Computed values

Crystal & Functional & Remark & Forward barrier Ea,fwd, referenced to the adsorbed reactant [eV] \\
\hline
decomposition of surface-bound CH3CNCH3 to surface-bound CH3NCCH2 and hydrogen adatom on Ru(10-11) & r²SCAN+rVV10//rev-vdW-DF2 & the same calculation in rev-vdW-DF2 missed its lab check & 0.39 \\